DFT results

MgZr(BO3)2 (space group R-3)
functional: Boltzmann equation in the hybrid HSE06
relative coherence contribution to the lattice thermal conductivity at 300 K (BTE, HSE06): 3.47 %
max/min LTC anisotropy at 300 K (DFT-HSE06 + BTE): 1.36
lattice thermal conductivity along the least conductive direction at 300 K (BTE, HSE06): 7.00 W/m·K
phonon ⟨Γ/ω⟩ at 300 K (HSE06, BTE): 1.30 %
direction-averaged lattice thermal conductivity κ_lat at 300 K from the HSE06 phonon BTE: 8.70 W/m·K
HSE06 mean lattice thermal conductivity κ_lat at 300 K including boundary scattering in 20 nm grains: 3.95 W/m·K

Sc2Mg3Ag3 (space group P4/mmm)
functional: DFT-r2SCAN
D_calc: 5.08 g/cm3
energy relative to the most stable decomposition products: 30 meV/atom
crystal binding energy relative to isolated atoms: 2.90 eV per atom
DOS at the Fermi level: 0.54 per eV per atom

SrCa3La2Bi2O12 (space group P1)
functional: r2SCANh
theoretical direct band gap: 4.13 eV
D_calc: 6.26 g/cm3
energy relative to the most stable decomposition products: 4 meV/atom

KNa2GdBr6 (space group R3)
functional: r2SCAN+rVV10
remark: the magnetic order is undecided
largest site-resolved magnetic moment: 6.97 Bohr magnetons
saturation magnetisation μ_0M_s: 0.25 T
E(lowest non-FM order) − E(FM): 0.0 meV per magnetic atom